GGA-PBEsol run on orthorhombic Sr2NiSi3 (space group Pmm2, No. 25) finished: average DOS within approximately ±0.2 eV of the Fermi level = 0.403 states/eV per atom, VRH shear modulus G = 46.12 GPa, Young's modulus E in the Hill approximation = 113.5 GPa, polarization-averaged intraband plasma energy = 3.349 eV, mean ρ_0 × λ over crystal directions = 22.92 10⁻¹⁶ Ω m², Poisson's ratio (Voigt–Reuss–Hill average) = 0.231
WC run on tetragonal WIr2Ga (space group P4/mmm, No. 123), in the TaIr2Ga lattice finished: average DOS within approximately ±0.2 eV of the Fermi level = 0.324 states/eV per atom, mean magnitude of the group velocity on the Fermi surface = 6.749 10⁵ m/s
HSE06 hybrid DFT run on cubic MgPdAgIn (space group F-43m, No. 216) finished: average DOS within approximately ±0.2 eV of the Fermi level = 0.253 states/eV per atom, mean magnitude of the group velocity on the Fermi surface = 13.91 10⁵ m/s, VRH shear modulus G = 33.15 GPa, Young's modulus E in the Hill approximation = 89.10 GPa, C11 = 113.5 GPa, C12 = 85.96 GPa
MS-B86bl run on hexagonal Hf2InN (space group P63/mmc, No. 194), +2% isotropic strain within the (11-20) plane finished: average DOS within approximately ±0.2 eV of the Fermi level = 0.358 states/eV per atom, strain energy per atom = 11.52 meV atom⁻¹, mean biaxial stress (tension positive) = 5.773 GPa
DFT-LDA run on orthorhombic Hf2ZnGa (space group Amm2, No. 38) finished: average DOS within approximately ±0.2 eV of the Fermi level = 0.796 states/eV per atom, mean magnitude of the group velocity on the Fermi surface = 3.832 10⁵ m/s
rVV10 run on trigonal NbMoSe3Te (space group P3m1, No. 156) finished: average DOS within approximately ±0.2 eV of the Fermi level = 0.562 states/eV per atom, VRH shear modulus G = 24.11 GPa, Young's modulus E in the Hill approximation = 61.62 GPa, C11 = 133.8 GPa, C12 = 39.31 GPa, C13 = 15.22 GPa
HSE06 hybrid DFT run on rhombohedral LaZnGa2 (space group R-3m, No. 166) finished: average DOS within approximately ±0.2 eV of the Fermi level = 0.307 states/eV per atom, mean magnitude of the group velocity on the Fermi surface = 6.802 10⁵ m/s
rVV10 run on trigonal NbSn2S2Se4 (space group P3m1, No. 156) finished: average DOS within approximately ±0.2 eV of the Fermi level = 0.314 states/eV per atom
v2-sregTM run on orthorhombic Ta4Au (space group Fmmm, No. 69), -1% isotropic strain within the (010) plane finished: average DOS within approximately ±0.2 eV of the Fermi level = 0.893 states/eV per atom
optB86b-vdW run on cubic Mo6RuAg (space group Pm-3, No. 200) finished: average DOS within approximately ±0.2 eV of the Fermi level = 1.224 states/eV per atom
BLYP run on Fe4Ga3 (space group I4/mmm) finished: average DOS within approximately ±0.2 eV of the Fermi level = 0.546 states/eV per atom, spin polarization near the Fermi level = -19.34 %, largest local spin magnetic moment μ_spin = 2.314 μ_B
DFT-LDA run on L12 TaIr3 (space group Pm-3m), at 2 GPa finished: average DOS within approximately ±0.2 eV of the Fermi level = 0.356 states/eV per atom, mean magnitude of the group velocity on the Fermi surface = 6.312 10⁵ m/s